Calculated properties

crystal & symmetry & functional & result & observed \\
\hline
Ho$_2$Cu$_3$ScO$_6$ & P6$_3$/mcm, #193 & r²SCAN & theoretical density 6.43 g/cm^3 & - \\
Nb$_3$Co$_4$Be$_7$B & Fm$\bar{3}$m, #225 & r²SCAN & theoretical density 6.41 g/cm^3; cohesive energy 5.02 eV/atom; D(E$_F$) 0.372 per eV per atom & - \\
NaLiMg$_3$W$_5$N$_{10}$ & Pm, #6 & r²SCAN & theoretical density 9.65 g/cm^3; energy relative to competing phases 29 meV per atom; cohesive energy 5.68 eV/atom; D(E$_F$) 0.14 per eV per atom & - \\
LaBiO3 & P4/nmm & r2SCAN+U & theoretical density 7.55 g/cm^3; energy relative to competing phases 58 meV per atom & - \\
Co$_3$Ni$_4$Ga$_5$ & P$\bar{3}$m1, #164 & r²SCAN & theoretical density 8.91 g/cm^3; energy relative to competing phases 52 meV per atom; cohesive energy 4.18 eV/atom; D(E$_F$) 0.47 per eV per atom & - \\
GeSi4H2I & C2/m & r2SCAN+rVV10 & theoretical density 3.03 g/cm^3; energy relative to competing phases 46 meV per atom; cohesive energy 3.71 eV/atom & - \\
MgNi$_2$Au$_{13}$CdIn & P3, #143 & r²SCAN & theoretical density 15.88 g/cm^3; energy relative to competing phases 60 meV per atom; cohesive energy 3.38 eV/atom; D(E$_F$) 0.38 per eV per atom & - \\
Sc$_2$ZrCo$_3$Si$_3$ & Pnma, #62 & r²SCAN & theoretical density 5.56 g/cm^3; energy relative to competing phases -1 meV per atom; cohesive energy 5.46 eV/atom; D(E$_F$) 0.31 per eV per atom & - \\
NbGaSi & Cmcm, #63 & HSE06 & theoretical density 6.90 g/cm^3; energy relative to competing phases 15 meV per atom & - \\
Y$_4$Zr$_5$W$_2$C$_8$ & C2/m, #12 & r²SCAN & theoretical density 7.27 g/cm^3; energy relative to competing phases 135 meV per atom; cohesive energy 6.99 eV/atom; D(E$_F$) 0.34 per eV per atom & - \\
Cr2Te4O11 & P21 & r²SCAN & theoretical density 5.12 g/cm^3; energy relative to competing phases -3 meV per atom; cohesive energy 4.25 eV/atom & - \\
TaW2Co2NiB3 & P21/c & r²SCAN & theoretical density 13.55 g/cm^3; energy relative to competing phases 0 meV per atom; cohesive energy 6.76 eV/atom; D(E$_F$) 0.23 per eV per atom & - \\
Hf11N15 & C2/m & r²SCAN & theoretical density 10.60 g/cm^3; energy relative to competing phases 96 meV per atom; cohesive energy 7.21 eV/atom; D(E$_F$) 0.04 per eV per atom & - \\
Ca5La5Ge6 & Amm2 & r²SCAN & theoretical density 4.72 g/cm^3; energy relative to competing phases 23 meV per atom; cohesive energy 4.15 eV/atom; D(E$_F$) 0.31 per eV per atom & - \\
Au3In7 & Im-3m & r²SCAN & theoretical density 9.77 g/cm^3; energy relative to competing phases 87 meV per atom; cohesive energy 2.89 eV/atom; D(E$_F$) 0.44 per eV per atom & - \\
brunogeierite (Fe$_2$GeO$_4$) & - & r2SCAN+U & theoretical density 5.50 g/cm^3; energy relative to competing phases -43 meV per atom & density = 5.51 g/cm³ (spinel, calculated from cell) \\